compound; symmetry; case; theory; remark; result
Mg:HfO₂ in the antipolar Pbca phase, 9.38 cation% Mg, with compensating V_O on 4.69% of O sites; -; zero stress, one Hf₂₉Mg₃O₆₁ special quasirandom structure (SQS); r2SCAN+rVV10; -; "CN_eff(Mg) 5.6; d_mean(Mg), bond length 2.119 Å; CN_eff(Hf) 6.6; d_mean(Hf), bond length 2.121 Å; CN_eff(O) 3.4; d_mean(O), bond length 2.122 Å"
α-quartz SiO₂; P3₂21, #154; defect pair of a boron-for-silicon substitution and a boron-for-silicon substitution, charge-state-specific ground-state geometry; HSE06; "the pair may not be bound; not checked against measurements"; "variation in defect formation energy with Fermi level at the top of the valence band, charge state -2, isotropic volume change of -1.5% -91 meV; variation in defect formation energy with Fermi level at the top of the valence band, charge state -2, isotropic volume change of +1.5% 83 meV; formation energy at -2% (001) biaxial strain relative to the unstrained crystal, charge state -2, Fermi level at the valence band maximum -193 meV; formation energy at +2% (001) biaxial strain relative to the unstrained crystal, charge state -2, Fermi level at the valence band maximum 144 meV; formation energy at -1% strain under [100] uniaxial stress relative to the unstrained crystal, charge state -2, energetically most favourable orientation, Fermi level at the valence band maximum -64 meV; formation energy at +1% strain under [100] uniaxial stress relative to the unstrained crystal, charge state -2, energetically most favourable orientation, Fermi level at the valence band maximum 10 meV"
NiCl2 adsorbed on Si-terminated NiSi2(111); -; -; rev-vdW-DF2; -; "shortest Ni-Si distance (adsorbate Ni, surface Si) 2.32 Å; shortest bond from adsorbate Ni to surface Ni 2.50 Å; shortest Cl-Si distance (adsorbate Cl, surface Si) 2.23 Å; longest Ni–Cl bond in the adsorbed species 2.46 Å"
H₂* + I* → HI* + H* step on the Al/Sc-terminated (111) facet of Al₃Sc; -; -; optB88-vdW//rev-vdW-DF2; not checked against measurements; energy of reaction with all species adsorbed separately 1.25 eV
free-standing (101) slab of tetragonal (P42/nmc) Hf₀.₅Zr₀.₅O₂ with 5 cation layers; -; indices based on a 3.6 × 3.6 × 5.2 Å unit cell, layered Hf/Zr ordering, 6 adsorbed H₂O per face, 45 Å² surface cell; r2SCAN+rVV10; "not checked against measurements; some molecules are loosely bound and turn easily; sensitive to the arrangement of H"; "Δd_1,2/d_bulk (cation layers counted from the higher-vacuum-level face) 1.0 %; Δd_2,3/d_bulk (cation layers counted from the higher-vacuum-level face) 0.5 %; Δd_3,4/d_bulk (cation layers counted from the higher-vacuum-level face) 0.4 %; Δd_4,5/d_bulk (cation layers counted from the higher-vacuum-level face) 1.0 %"
bare C54-TiSi2(001); -; "reaction MoCp2H2 → C10H11Mo* + H* (by C-H scission, with further changes of bonds; MoCp2H2 = bis(cyclopentadienyl)dihydridomolybdenum), 1.57 nm² cell"; RPBE//r2SCAN+rVV10; "r2SCAN+rVV10 missed its lab check on barriers; a higher saddle may lie on the way; the adsorbed molecule has a nearly broken bond; the slab has a lower form"; activation energy from the adsorbed state 0.46 eV
CoSi2; Fm-3m; free-standing 3.07 nm thick (111) film, 30 atomic layers, both faces Si-terminated and cut 0.77 Å above the next Co layer, with 8.2 N atoms/nm² adsorbed in an ordered layer on the top face; r2SCAN; "this method missed its lab check on elements' work functions; the adsorbed layer is unstable against desorbing as molecules"; WF (avg. of top and bottom faces) 5.39 eV
amorphous Ta₂O₅ with 4.7 OH/nm²; -; "reaction O-Hf(NEtMe)3* + H2O → O-Hf(NEtMe)2(OH)* + HNEtMe (co-reactant's ligand exchange; following O-H* + Hf(NEtMe)4 → O-Hf(NEtMe)3* + HNEtMe; the grafted Hf is bonded to one O and one OH of the surface), in-plane supercell area 1.27 nm²"; transition-state theory on r2SCAN+rVV10; "this method missed its lab check on barriers; a barrierless path may exist; a higher saddle may lie on the way; one patch of a glass that a learned potential made"; log10 k (s⁻¹) for barrier crossing from the adsorbed state, 400 °C 7.6
the gas-phase dissociative electron attachment e⁻ + TeO2(OH) → TeO(OH) + O⁻; -; -; CCSD(T)//ωB97X-D3(BJ); not checked against measurements; thermodynamic threshold energy at 0 K 1.15 eV
diamond cubic Si; Fd-3m; Nb on Si's site, charge -1, 2 unpaired electrons, no free-carrier scattering, 1e20 defects/cm³; PBEsol (partly with r2SCAN force constants) + T-matrix and Boltzmann transport; "the same calculation in r2SCAN missed its lab check on dopants that give free carriers; leaves out scattering by the defect's spin or reorientation; from a small supercell, whose images affect the defect strongly"; "average inverse relaxation time for phonon-defect scattering at 1 THz (mass term only) 0.20 ns⁻¹; average inverse relaxation time for phonon-defect scattering at 1.5 THz (mass term only) 1.4 ns⁻¹; average inverse relaxation time for phonon-defect scattering at 2 THz (mass term only) 7.4 ns⁻¹; average inverse relaxation time for phonon-defect scattering at 3 THz (mass term only) 160 ns⁻¹; average inverse relaxation time for phonon-defect scattering at 4 THz (mass term only) 54 ns⁻¹; average inverse relaxation time for phonon-defect scattering at 6 THz (mass term only) 42 ns⁻¹"
zinc-blende SiC; -; hydrogen at an interstitial site; r2SCAN; -; "distance between H and its nearest neighbor C in the +1 charge state 1.11 Å; distance between H and its nearest neighbor Si in the -1 charge state 1.80 Å"
HCOOH* decomposition to HCOO* + H* over Ru(0001) in the presence of coadsorbed ethylcyclopentadienyl (EtCp) at 1.9 nm⁻²; -; slab cell with a surface area of 1.59 nm²; optB88-vdW//rev-vdW-DF2; the same calculation in rev-vdW-DF2 missed its lab check on clean surfaces' barriers; "energy barrier for the surface reaction from the adsorbed initial state 0.16 eV; reverse activation barrier from the separately adsorbed products 1.43 eV"
gas-phase reaction MoEt6 + NH3 → MoEt5(NH2) + C2H6; -; -; PBE0-D3(BJ); -; "imaginary frequency of the transition state (absolute value) 1442 cm-1; RTS(N-H) for bond breaking 1.313 Å; RTS(Mo-C) for bond breaking 2.621 Å; r‡(C···H), forming 1.392 Å; r‡(Mo···N), forming 2.181 Å"
hydroxylated monoclinic ZrO2(-111), with 4.5 bridging OH per nm²; -; "MoO2Cl2 adsorbed on a full inhibitor layer of trimethoxy(propyl)silane (bound by Si(nPr)(OMe)3 + H* → SiC5H13O2* + CH4O; 2.3 per nm²), 1.33 nm² cell, gas at 10 Pa"; transition-state theory on HSE06-D3(BJ)//r2SCAN+rVV10; "not checked against measurements; with estimated vibrations"; base-10 logarithm of the equilibrium fractional coverage of the intact adsorbate at 400 °C, without reactions -9.7
AlN(0001), with three F for every four top Al atoms; -; top Al atom (originally bonded to 3 N and 3 F) carrying 1 acac (the surface has 1 F fewer), 1.33 nm² slab cell; r2SCAN+rVV10; the polar slab has an unscreened field; "Bader partial charge on the aluminum atom 2.53 e; combined Bader charge of the ligands -0.82 e; outward atomic displacement of Al -0.13 Å; shortest Al–surface bond length 1.89 Å; number of remaining Al–surface bonds 3"
SiH₃* dissociation to SiH₂* + H* on Si-terminated RhSi(011), a MnP-type structure indexed with b < a < c; -; -; rev-vdW-DF2; -; "r(Si···H) of the scissile bond in the transition structure 1.99 Å; ν‡ (magnitude of the imaginary frequency, fixed slab) 214 cm-1; q_Bader(ads) at the TS -0.10 e; zero-point vibrational energy correction to the forward reaction barrier -0.04 eV"
amorphous InGaZnO₄ with 6.9 OH/nm²; -; "reaction O-Si(SiCl3)Cl2* + H2O → O-Si(SiCl3)Cl(OH)* + HCl (co-reactant's ligand exchange; following O-H* + Si2Cl6 → O-Si(SiCl3)Cl2* + HCl; the grafted Si is bonded to one O of the surface; SiCl3 = trichlorosilyl), in-plane supercell area 1.16 nm²"; ωB97M-V//r2SCAN+rVV10; "not checked against measurements; one patch of a glass that a learned potential made"; "binding energy before reaction (negative if bound) -0.71 eV; overall reaction energy, from separated reactants to separated products -0.15 eV; reaction energy for the lowest-energy site found, between separated reactants and separated products -0.31 eV; ΔE_rxn from the separated reactants to the adsorbed products, prior to desorption -0.42 eV; E_des (product) 0.28 eV"
N(Si)2 dangling-bond defect near the Si(001)/Si₃N₄ interface; -; 3.0 Å into the amorphous Si3N4 from interface 1, total charge 0, reaction: N• + H2 → N-H + H; LC-ωPBE; "one path at one site in one model; the released atom ends up bonded, not free; an end point may not be fully relaxed; the path dips below its end; not checked against measurements"; FS energy referenced to the separated reactants, neutral dangling bond and gas-phase H₂ -0.53 eV
an isolated pair of neutral Cl and Kr atoms; -; lowest electronic state found, head-on collision, by centre-of-mass energy; scalar-relativistic CCSD(T); not checked against measurements; "distance of closest approach r0 at E = 1 eV 2.305 Å; distance of closest approach r0 at E = 3 eV 2.019 Å; distance of closest approach r0 at E = 10 eV 1.684 Å; distance of closest approach r0 at E = 30 eV 1.361 Å; distance of closest approach r0 at E = 100 eV 1.057 Å; distance of closest approach r0 at E = 300 eV 0.780 Å"
In-O bond breaking by HF(aq) plus H₃O⁺(aq) in In₂O₃ modeled as an In(OH)₂(H₂O)-OIn(OH)₂(H₂O) cluster; -; with 3 extra explicit solvent waters and 1 molar etchant (already assembled), an alternative to the lowest-lying pathway found, new ligand first attaches to the metal center; r2SCAN-D4/SMD//B3LYP-D4; "this method missed its lab check; the metal has fewer neighbors than in many solids, so may react far more easily than its film; the metal may hold too few waters; ωB97M-V's barriers on metals are below measured ones; forms with a further bridge, which can be much lower, were left out"; Gibbs energy of activation at 25 °C taken as the largest increase from the reactants or any preceding minimum 66.8 kJ/mol
non-crystalline HfO₂ layer over a non-crystalline Al₂O₃ underlayer; -; "O atom (bonded to 4 Hf at 2.06 to 2.37 Å; 4.2 Å into the amorphous HfO2 from the interface) in a stack"; PBEsol ΔSCF on HSE06 geometries; "atoms' shifts narrowly missed their lab check; one small model of the interface"; "EB − ⟨EB⟩ for O 1s (average taken inside the amorphous HfO₂) 0.42 eV; initial-state O 1s core-level shift with respect to the average line position inside the a-HfO₂ 0.37 eV; O 1s final-state shift vs. the mean BE inside the a-HfO₂ layer 0.05 eV"
lanthanum-doped wurtzite Ga₀.₇₅Sc₀.₂₅N (4.17% of cation sites); -; zero stress, one Ga₃₄Sc₁₂La₂N₄₈ special quasirandom structure (SQS); r2SCAN+rVV10; the same calculation in HSE06 missed its lab check; computed VBM–CBM gap (counting any defect levels) 2.5 eV
H-terminated Si₀.₅Ge₀.₅(100)-(2×1) (one H per dimer atom); -; "Hf atom (in Cl3Hf; bonded to 3 Cl, and to Si of the surface) of the adsorbed product of the step Si-H* + HfCl4 → Si-HfCl3* + HCl, coverage = 0.82/nm2"; r2SCAN ΔSCF on r2SCAN+rVV10 geometries; "not checked against measurements; one random arrangement of the alloy; the product may have lower forms; less sure, as electrons probably drifted into a level that the hole pulls down; less sure for a transition metal in a compound"; "Hf 4f7/2 binding energy shift relative to Hf bonded to 4 Cl in gas-phase HfCl₄ -2.79 eV; final-state contribution to the Hf 4f7/2 core-level shift relative to Hf bonded to 4 Cl in gas-phase HfCl₄ -2.28 eV"
V_O defect in amorphous Ga₂O₃; -; sample #4, 180 atoms; r2SCAN; "a learned potential made the glass; not checked against measurements; the RPA puts such levels lower in energy; corrected for the glass's own relaxation"; depth of the thermodynamic transition level ε(+2/0) below the CBM, using the most stable site for each charge 0.09 eV
non-crystalline Al₂O₃ layer over a non-crystalline SiO₂ underlayer; -; "O atom (bonded to 1 Si at 1.59 Å and 1 Al at 1.78 Å with an angle of 132°; 2.7 Å from the defect's centre; 1.3 Å into the amorphous SiO2 from the interface) at an O vacancy (charge 0; 1.2 Å into the amorphous Al2O3 from the interface) in a stack"; r2SCAN ΔSCF on HSE06 geometries; "atoms' shifts narrowly missed their lab check; one small model of the interface"; ΔEB(O 1s) relative to the same atom in the defect-free system -0.35 eV
polar Pca2₁ phase of HfO₂ with 6.25 cat.% Sr and compensating vacancies on 3.12% of O sites; -; zero stress, one Hf₃₀Sr₂O₆₂ special quasirandom structure (SQS); r2SCAN; not checked against measurements; ⟨ε∞⟩ 4.60
polar orthorhombic (Pca21) Hf0.5Zr0.5O2 with Ca on 3.12% of the cation sites and compensating vacancies on 1.56% of the O sites; -; (111) film at +3% biaxial strain, one quasi-random Zr16Hf15CaO63 cell, single domain, axis 1 the long one and 3 along the polarization as counted from fluorite; r2SCAN; not checked against measurements; "piezoelectric stress constant e33 -1.56 C/m²; piezoelectric stress constant e31 -3.68 C/m²; piezoelectric stress constant e32 -2.38 C/m²; piezoelectric stress constant e15 -0.54 C/m²; piezoelectric stress constant e24 0.76 C/m²"
substitutional Ni at a site 2.3 Å below the Pd(111) surface; -; -; rev-vdW-DF2; magnetic, but relaxed without spin; "perpendicular height of nickel measured from the outermost atoms of the clean surface -2.29 Å; distance of Ni from the ideal lattice position 0.03 Å; distance from the nickel atom to its nearest palladium neighbor 2.70 Å; AIM atomic charge q_Ni 0.30 e; maximum atomic displacement d_max in the host 0.08 Å"
regular bond between two silicon atoms near the Si(001)/SiO₂ interface; -; in the amorphous SiO₂, 0.2 Å away from interface 2; HISS; "one site in one model; shallow levels aren't counted"; most stable charge state over the full Si bandgap 0.00 e
one Cr atom on an ideal, vacancy-free InSe ML membrane (freestanding); -; as adsorbed, periodic sheet model with 64 atoms; r2SCAN+rVV10; -; "highest occupied eigenvalue aligned to the electrostatic vacuum potential on the atom's side -5.24 eV; LUMO level, with the atom-side vacuum level as zero -4.12 eV"
the gas-phase dissociative electron attachment e⁻ + TeHEt → TeH⁻ + C2H5; -; -; r2SCAN-D4//ωB97X-D3(BJ); not checked against measurements; thermodynamic threshold energy at 0 K -0.06 eV
non-crystalline Si₃N₄ with 4.3 surface NH₂ and 4.3 surface NH per square nanometer; -; reaction N-H* + MoCp2H2 → N-MoH2(C5H5)* + CpH (MoCp2H2 = bis(cyclopentadienyl)dihydridomolybdenum), in-plane cell area 1.16 nm²; ωB97M-V//r2SCAN+rVV10; "not checked against measurements; its edge-sharing tetrahedra may be unusually reactive; one patch of a glass that a learned potential made; the slab has a lower form"; "reaction energy before product desorption, relative to the separated reactants 0.79 eV; energy of the separated products relative to the separated reactants 1.82 eV; overall reaction energy, separated reactants to separated products (annealed surface) 1.31 eV; byproduct desorption energy, E_des 1.03 eV"